compound & space group & case & method & result \\
\hline
SrCuSb & P6$_3$/mmc, No. 194 & compare: mixture & PBEsol against the same mixture & PBEsol energy relative to the mixture of competing phases -61 meV/atom \\
Na3MnSnP3 & P-4m2 & - & r²SCAN & density 3.27 g/cm3; decomposition energy ΔE$_d$ (compound minus competing phases) 83 meV/atom; atomization energy per atom 2.95 eV/atom \\
CuMn$_3$O$_4$ & R3m, No. 160 & - & r²SCAN & volume 12.3 Å³ per atom \\
NiCr$_2$S$_2$Cl$_4$ & C2/m, No. 12 & - & r²SCAN+rVV10 & enthalpy of formation -1.19 eV/atom \\